Simulation summary

At the PBEsol level, Ruddlesden-Popper Sr5Ti4O13 with 1 Ti replaced by Hf per 2 formula units (stress-free P1 structure) (remark: not checked against measurements) shows a wavenumber of the lowest-lying optic mode at the Brillouin-zone centre (44-atom cell, no LO–TO splitting) of 31 1/cm and a highest optical phonon frequency at q = 0 (44-atom cell, no non-analytical correction) of 829 1/cm. At the PBEsol level, perovskite CaTiO3 with 2 Pb for Ca in 8 formula units (one quasi-random cell, stress-free, space group P42mc) (remark: not checked against measurements) shows a wavenumber of the lowest-lying optic mode at the Brillouin-zone centre (40-atom cell, no LO–TO splitting) of 48 1/cm and a highest optical phonon frequency at q = 0 (40-atom cell, no non-analytical correction) of 808 1/cm. According to PBEsol, perovskite KTaO3 ((111) film at -2% biaxial strain, space group R-3m) (remark: not checked against measurements) has a wavenumber of the lowest-lying optic mode at the Brillouin-zone centre (20-atom cell, no LO–TO splitting) of 64 1/cm and a highest optical phonon frequency at q = 0 (20-atom cell, no non-analytical correction) of 956 1/cm. At the PBEsol level, a (110) BaTiO3/CaTiO3 perovskite SL (1/1 layers, free-standing relaxed cell, Amm2 space group) (remark: not checked against measurements; functionals give different forms of the perovskite cell) shows a wavenumber of the lowest-lying optic mode at the Brillouin-zone centre (40-atom cell, no LO–TO splitting) of 74 1/cm and a highest optical phonon frequency at q = 0 (40-atom cell, no non-analytical correction) of 809 1/cm.